I occupying a single Si vacancy 3.1 Å below the δ-Ni2Si(100) surface with Ni termination (shortest axis b, longest axis c) was studied in rev-vdW-DF2 (remark: this method missed its lab check on pure metals; metastable, as a structure with a displaced host atom lies lower; reference state: a host atom moved far off its site), where its segregation energy (from the like site 3.5 Å deep, negative if this site is favored) equals 0.42 eV. Within HSE06 on r²SCAN geometries (VASP), Al on Si's site at the coherent twin boundary on (111) in Si (Fd-3m) (charge 0, with its carrier, as in a heavily doped crystal) (remark: not checked against measurements; the cell has little or no gap) is found to have a segregation energy (on the site nearest the fault plane, negative if bound) of -0.068 eV. Within RPBE on r²SCAN geometries, Mn substituting for Ru at the (110) antiphase boundary in ruthenium monoaluminide (Pm-3m, #221) (1/2[1-11] translation, with the structure then moved off ideal parallel to the fault plane) (remark: not checked against measurements) is found to have a segregation energy (on the site nearest the fault plane, negative if bound) of 0.201 eV and a segregation energy (on the lowest site near the fault, negative if bound) of -0.045 eV. Within r²SCAN+rVV10 on rescaled rev-vdW-DF2 geometries, N_Co in CoSi(100) (Co/Si-terminated, site depth 0.1 Å) (nitrogen relaxes away from the ideal site) (remark: the same calculation in rev-vdW-DF2 missed its lab check on pure metals; the slab may have a lower magnetic state) is found to have a segregation energy (from the like site 4.3 Å deep, negative if this site is favored) of -3.17 eV. Within PBEsol on r²SCAN geometries, interstitial O at the coherent twin boundary on (10-12) in Ru (P63/mmc) (remark: not checked against measurements; may be too low, as whole planes slid) is found to have a segregation energy (on the lowest site in the fault, negative if bound) of -1.269 eV. Gallium on the copper sublattice at the γ_us configuration for (111) slip by 1/6[11-2] in copper (Fm-3m, #225) was studied in RPBE on r²SCAN geometries (remark: not checked against measurements), where its segregation energy (on the site nearest the fault plane, negative if bound) equals -0.043 eV. Tl substituting for In at the (110) antiphase boundary in indium monoarsenide (F-43m, #216) (translated along the interface relative to the ideal geometry, total charge 0) was studied in PBEsol on r²SCAN geometries (remark: not checked against measurements), where its segregation energy (on the site nearest the fault plane, negative if bound) equals -0.206 eV. Ga_Rh at the (111) intrinsic stacking fault in metallic rhodium (Fm-3m, #225) was studied in PBEsol on r²SCAN geometries (remark: not checked against measurements), where its segregation energy (on the site nearest the fault plane, negative if bound) equals -0.137 eV. Within r2SCAN, Mg on W's site at the top of the slip by 1/2[1-11] on (110) in W (Im-3m) (remark: not checked against measurements; the reference site may not be converged) is found to have a segregation energy (on the site nearest the fault plane, negative if bound) of -0.542 eV and a change in the fault energy per 1% of sites (estimated for a dilute random solution) of -20.3 mJ/m². Within r²SCAN (VASP), Sb solute atom at an As lattice site, coherent TB on (111), in boron monoarsenide (F-43m, #216) (rotation twin, q = 0) (remark: not checked against measurements) is found to have a segregation energy (on the site nearest the fault plane, negative if bound) of -0.065 eV and a change in the fault energy per 1% of sites (of the As sites, estimated for a dilute random solution) of -0.4 mJ/m². Within r2SCAN, Zr_Os at the (0001) I2 stacking fault in osmium (P6_3/mmc, #194) (remark: not checked against measurements) is found to have a segregation energy (on the site nearest the fault plane, negative if bound) of -0.715 eV. Ga on Al's site at the top of the slip by 1/6[11-2] on (111) in Al (Fm-3m) was studied in RPBE on r²SCAN geometries (remark: not checked against measurements), where its segregation energy (on the site nearest the fault plane, negative if bound) equals -0.054 eV. Within r2SCAN, Y_Ga at the ESF on the (0001) plane in gallium mononitride (P6_3mc, #186) (in the q = 0 charge state) (remark: not checked against measurements) is found to have a segregation energy (on the site nearest the fault plane, negative if bound) of 0.174 eV, a segregation energy (on the lowest site near the fault, negative if bound) of 0.015 eV and a change in the fault energy per 1% of sites (estimated for a dilute random solution) of 10.3 mJ/m². Scandium on the aluminum site at the (10-10) inversion domain boundary (IDB*) in aluminium nitride (P6_3mc, #186) (in the q = 0 charge state) was studied in r2SCAN (remark: not checked against measurements), where its segregation energy (on the site nearest the fault plane, negative if bound) equals -0.072 eV. Within PBEsol on r²SCAN geometries, yttrium on the indium site at the (10-10) inversion domain boundary (IDB*) in indium mononitride (P6_3mc, #186) (in the q = 0 charge state) (remark: not checked against measurements) is found to have a segregation energy (on the site nearest the fault plane, negative if bound) of -0.043 eV. Pt on Al's site at the antiphase boundary on (110) in IrAl (Pm-3m) (with a shift of 1/2[1-11], after sliding sideways from the ideal structure) was studied in r2SCAN (remark: not checked against measurements; the reference site may not be converged), where its segregation energy (on the site nearest the fault plane, negative if bound) equals -0.418 eV. Within r2SCAN, gallium on the iridium sublattice at the γ_us configuration for (111) slip by 1/6[11-2] in iridium (Fm-3m, #225) (remark: not checked against measurements) is found to have a segregation energy (on the site nearest the fault plane, negative if bound) of -0.174 eV and a change in the fault energy per 1% of sites (estimated for a dilute random solution) of -9.7 mJ/m². Within RPBE on rescaled r²SCAN geometries (VASP), Ge on Au's site at the intrinsic stacking fault on (111) in Au (Fm-3m) (remark: not checked against measurements) is found to have a segregation energy (on the site nearest the fault plane, negative if bound) of -0.040 eV. Copper interstitial at a coherent twin boundary (CTB) lying on (111) in zinc monoselenide (F-43m, #216) (rotation twin, q = +1) was studied in r2SCAN (remark: not checked against measurements), where its segregation energy (on the lowest site in the fault, negative if bound, from the side of the polar fault on which the guest's energy is lower) equals -0.001 eV and its segregation energy (on the lowest site near the fault, negative if bound, from the side of the polar fault on which the guest's energy is lower) equals -0.004 eV. Within HSE06 on r²SCAN geometries (VASP), Te_As at the ESF on the (111) plane in gallium monoarsenide (F-43m, #216) (in the q = +1 charge state) (remark: not checked against measurements; uncertain by about 0.005 eV from the potential step across the fault) is found to have a segregation energy (on the site nearest the fault plane, negative if bound, from the side of the polar fault on which the guest's energy is lower) of -0.014 eV and a segregation energy (on the lowest site near the fault, negative if bound, from the side of the polar fault on which the guest's energy is lower) of -0.030 eV. P on Hf's site at the I2 stacking fault on (0001) in Hf (P63/mmc) was studied in r2SCAN (remark: not checked against measurements), where its segregation energy (on the site nearest the fault plane, negative if bound) equals -0.413 eV. Within RPBE on r²SCAN geometries, Fe solute atom at an Ta lattice site, coherent TB on (112), in elemental tantalum (Im-3m, #229) (translated along the interface relative to the ideal geometry) (remark: not checked against measurements; this method finds another magnetic state) is found to have a segregation energy (on the site nearest the fault plane, negative if bound) of 0.156 eV and a segregation energy (on the lowest site near the fault, negative if bound) of 0.008 eV. Be solute atom at an Nb lattice site, coherent TB on (112), in columbium (Im-3m, #229) (translated along the interface relative to the ideal geometry) was studied in RPBE on r²SCAN geometries (remark: not checked against measurements; the reference site may not be converged), where its segregation energy (on the site nearest the fault plane, negative if bound) equals -0.122 eV. Within r²SCAN+rVV10 on rescaled rev-vdW-DF2 geometries, tin incorporated at one Si lattice site 2.7 Å beneath the IrSi(011) surface (Si-terminated) (shortest axis b, longest axis c) (remark: the same calculation in rev-vdW-DF2 missed its lab check on pure metals; reference state: a whole plane shifted sideways, so it may depend on the slab's size) is found to have a segregation energy (from the like site 4.5 Å deep, negative if this site is favored) of -0.08 eV. Within r²SCAN+rVV10 on rescaled rev-vdW-DF2 geometries, the CoSi2(111) slab with one Sc atom substituted at the Co site 0.7 Å below its Si-terminated surface (scandium relaxes away from the ideal site) (remark: the same calculation in rev-vdW-DF2 missed its lab check on pure metals; the thin clean slab is slightly more stable with its upper planes slid; metastable, as a structure with a displaced host atom lies lower; reference state: a host atom moved far off its site) is found to have a segregation energy (from the like site 3.8 Å deep, negative if this site is favored) of -1.23 eV. Cr substituting for Rh at the (110) antiphase boundary in rhodium aluminide (Pm-3m, #221) (1/2[1-11] translation, with the structure then moved off ideal parallel to the fault plane) was studied in RPBE on r²SCAN geometries (remark: not checked against measurements), where its segregation energy (on the site nearest the fault plane, negative if bound) equals -0.196 eV. Within RPBE on r²SCAN geometries, Cu on Ta's site at the stacking fault on (0001) in TaSi2 (P6222) (with a shift of 1/6[2-1-10]) (remark: not checked against measurements; a lower structure may be missing) is found to have a segregation energy (on the site nearest the fault plane, negative if bound) of 0.312 eV and a segregation energy (on the lowest site near the fault, negative if bound) of -0.085 eV. Te occupying the Si lattice site at a (4,4)-type quadruple Shockley fault lying in the (0001) plane of carborundum (P6_3mc, #186) (4H, Zhdanov sequence towards the Si face, q = 0) was studied in r2SCAN (remark: not checked against measurements), where its segregation energy (on the site nearest the fault plane, negative if bound) equals -0.148 eV and its segregation energy (on the lowest site near the fault, negative if bound) equals -0.295 eV. Within RPBE on rescaled rev-vdW-DF2 geometries, N substituting for one Al atom in the outermost atomic layer of Al-terminated NiAl(100) (nitrogen relaxes away from the ideal site) (remark: the same calculation in rev-vdW-DF2 missed its lab check on pure metals; metastable, as the impurity lies over 1 eV lower away from the site; reference state: run without spin, though it may be magnetic) is found to have a segregation energy (from the like site 5.7 Å deep, negative if this site is favored) of -1.65 eV. Mo on Al's site at the superlattice intrinsic stacking fault on (111) in Al3Sc (Pm-3m) (with a shift of 1/3[-1-12]) was studied in r2SCAN (remark: not checked against measurements), where its segregation energy (on the site nearest the fault plane, negative if bound) equals -0.238 eV and its change in the fault energy per 1% of sites (estimated for a dilute random solution) equals -13.6 mJ/m². Within r²SCAN (VASP), As solute atom at an P lattice site, coherent TB on (111), in gallium monophosphide (F-43m, #216) (rotation twin, q = 0) (remark: not checked against measurements) is found to have a segregation energy (on the site nearest the fault plane, negative if bound) of -0.010 eV. Cu on Mo's site at the top of the slip by 1/2[1-11] on (110) in Mo (Im-3m) was studied in r2SCAN (remark: not checked against measurements), where its segregation energy (on the site nearest the fault plane, negative if bound) equals -0.738 eV and its change in the fault energy per 1% of sites (estimated for a dilute random solution) equals -36.1 mJ/m².